At the DFT (PBEsol) level, ordered Zr0.5Ti2.5S4 (Cmmm) (+1.5% uniaxial deformation along [001]) (remark: doubtful) shows a total energy per atom referenced to zero strain of 1.442 meV per atom.

At the SevenNet-l3i5 (machine-learned potential) level, the zirconium manganese germanide ZrMnGe (I4/mmm) (ε = +2.25% along [001], all other strain components zero) shows a total energy per atom referenced to zero strain of 4.623 meV per atom and a uniaxial stress σ (positive in tension) of 3.784 GPa.

At the r2SCAN meta-GGA level, intermetallic Ti4RuAu (P4/mmm) (+3.6% uniaxial deformation along [001]) (remark: doubtful) shows a total energy per atom referenced to zero strain of 7.481 meV per atom.

At the SevenNet-l3i5+D3(BJ) (machine-learned potential) level, As3 B4 Ga1 P1 Sb1 (P1) (-2% isotropic strain within the (100) plane) shows a total energy per atom referenced to zero strain of 8.588 meV per atom and a mean in-plane normal stress in the tension-positive convention of -4.641 GPa.

According to DFT (PBEsol), A15 V3Ir (Pm-3n) (+2.4% biaxial strain in the (110) plane) has a total energy per atom referenced to zero strain of 20.31 meV per atom and a mean in-plane normal stress in the tension-positive convention of 10.04 GPa.

At the DFT (PBEsol) level, scheelite SrWO4 (ε = +3% along [110], all other strain components zero) shows a total energy per atom referenced to zero strain of 4.460 meV per atom and a uniaxial stress σ (positive in tension) of 3.396 GPa.

At the DFT (PBEsol) level, ordered Cd0.5Hg0.5S0.5Se0.5 (Ima2) (+2% isotropic strain within the (001) plane) shows a total energy per atom referenced to zero strain of 2.485 meV per atom and a mean in-plane normal stress in the tension-positive convention of 0.765 GPa.

According to SevenNet-l3i5 (machine-learned potential), the scandium titanium tin nitride Sc3TiSn2N2 (P3m1) (+0.8% isotropic strain within the (0001) plane) has a total energy per atom referenced to zero strain of 1.448 meV per atom and a mean in-plane normal stress in the tension-positive convention of 1.727 GPa.

At the PET-MAD-S 1.6 (machine-learned potential) level, B1 C1 Sc6 (P2/m) (+1.6% isotropic strain within the (001) plane) shows a total energy per atom referenced to zero strain of 4.817 meV per atom and a mean in-plane normal stress in the tension-positive convention of 2.288 GPa.

According to SevenNet-l3i5 (machine-learned potential), the bismuth molybdenum nitride BiMoN3 (Ama2) (+2% uniaxial deformation along [100]) has a total energy per atom referenced to zero strain of 2.741 meV per atom and a uniaxial stress σ (positive in tension) of 2.731 GPa.

According to DFT-LDA, Br1 Li1 O2 (P42/ncm) (+2.4% isotropic strain within the (001) plane) (remark: doubtful: it relaxed to a cell whose proportions differ from the given one's by over 8%) has a total energy per atom referenced to zero strain of 3.078 meV per atom and a mean in-plane normal stress in the tension-positive convention of 1.623 GPa.

At the EAM (force field) level, PtAg (R-3m) (-0.5% biaxial strain in the (0001) plane) shows a total energy per atom referenced to zero strain of 0.765 meV per atom and a mean in-plane normal stress in the tension-positive convention of -1.583 GPa.

According to DFT (PBEsol), Ca2 F2 Te1 (P-3m1) (-1.5% biaxial strain in (11-20), no Poisson relaxation) has a total energy per atom referenced to zero strain of 4.048 meV per atom and a mean in-plane normal stress in the tension-positive convention of -2.210 GPa.

According to r2SCAN meta-GGA, hexagonal CrSi2 (-1% uniaxial deformation along [0001]) has a total energy per atom referenced to zero strain of 1.528 meV per atom and a uniaxial stress σ (positive in tension) of -4.247 GPa.

At the PET-OMAD-S (machine-learned potential) level, the hafnium nickel germanide HfNiGe2 (Pmn21) (-1.5% isotropic strain within the (100) plane) shows a total energy per atom referenced to zero strain of 2.987 meV per atom and a mean in-plane normal stress in the tension-positive convention of -2.196 GPa.

According to PET-MAD-S 1.6 (machine-learned potential), the sodium titanium selenide NaTiSe4 (P21/c) (+3% biaxial strain in (010), no Poisson relaxation) has a total energy per atom referenced to zero strain of 8.447 meV per atom and a mean in-plane normal stress in the tension-positive convention of 1.722 GPa.

According to optB86b-vdW, intermetallic LiNbFeSn (F-43m) (+1% biaxial strain in (001), no Poisson relaxation) has a total energy per atom referenced to zero strain of 3.023 meV per atom and a mean in-plane normal stress in the tension-positive convention of 3.293 GPa.

According to CHGNet 0.3.0 (machine-learned potential), the titanium chromium nitride Ti4CrN4 (I4/m) (+2.4% isotropic strain within the (001) plane) has a total energy per atom referenced to zero strain of 9.734 meV per atom and a mean in-plane normal stress in the tension-positive convention of 5.573 GPa.

According to MEAM (force field), Ni3Ti-type TiPt3 (+2% biaxial strain in (0001), no Poisson relaxation) has a total energy per atom referenced to zero strain of 20.14 meV per atom and a mean in-plane normal stress in the tension-positive convention of 9.915 GPa.

According to MACE-MPA-0 (machine-learned potential), the zirconium ruthenium germanide Zr2RuGe2 (P4/mbm) (+1% uniaxial deformation along [110]) (remark: doubtful: it relaxed to a cell whose proportions differ from the given one's by over 8%) has a total energy per atom referenced to zero strain of 0.993 meV per atom and a uniaxial stress σ (positive in tension) of 1.807 GPa.

At the CHGNet 0.3.0+D3(BJ) (machine-learned potential) level, β-FeSi2 (-1% isotropic strain within the (010) plane) shows a total energy per atom referenced to zero strain of 1.548 meV per atom and a mean in-plane normal stress in the tension-positive convention of -1.928 GPa.

According to EAM (force field), intermetallic Co4Ni5Pt (Amm2) (shear strain of +1.8% between the [100] and [001] directions) has a total energy per atom referenced to zero strain of 1.209 meV per atom and a tangential stress of 1.917 GPa.

According to PET-OMat-S (machine-learned potential), intermetallic RuNi2Pt2Pd (P4/mmm) (+2% isotropic strain within the (001) plane) has a total energy per atom referenced to zero strain of 8.313 meV per atom and a mean in-plane normal stress in the tension-positive convention of 4.730 GPa.

According to PET-OMAD-S (machine-learned potential), Ag2Ta2Se5S (Cm) (-1% uniaxial strain along [010]) has a total energy per atom referenced to zero strain of 0.669 meV per atom and a uniaxial stress σ (positive in tension) of -1.090 GPa.